Calculated properties

DFT (LDA) run on AsTe (Fm-3m), -0.5% biaxial strain in the (111) plane finished: strain energy per atom = 0.140 meV atom⁻¹, half-trace of the in-plane stress tensor (compression negative) = -0.286 GPa
DFT-PBE run on Sn2GeTe3 (P-3m1, trigonal), +5.4% shear strain between [1-100] and [11-20] finished: strain energy per atom = 9.406 meV atom⁻¹, τ = 1.786 GPa
revPBE run on intermetallic Mg2AuAg (Fm-3m, cubic), +3% biaxial strain in the (111) plane, other dimensions held (remark: doubtful) finished: strain energy per atom = 17.17 meV atom⁻¹
DFT (LDA) run on TiO2(B) (C2/m), +2.4% biaxial strain in the (001) plane, other dimensions held finished: strain energy per atom = 19.51 meV atom⁻¹, half-trace of the in-plane stress tensor (compression negative) = 10.60 GPa